First-principles data

Q: What does vdW-DF2 give for Ti3NbCN3 (P4mm)?
A: The E_form is -1.34 eV/atom.

Q: What does DFT-HSE06 give for AlB2As3 (I-4m2)?
A: The theoretical E_gap is 1.32 eV.

Q: What does DFT-PBEsol give for ScSO (Cmce) (remark: without LO-TO splitting)?
A: The highest-frequency Γ mode without LO–TO splitting is 603 1/cm.

Task: estimate the PET-OMat-S (machine-learned potential) result for CrCu4In (F-43m).
Answer: isotropic shear modulus μ (Hill approximation) 47.87 GPa, VRH Young's modulus 124.6 GPa, c11 156.2 GPa, c12 78.78 GPa, c44 55.16 GPa and νH 0.301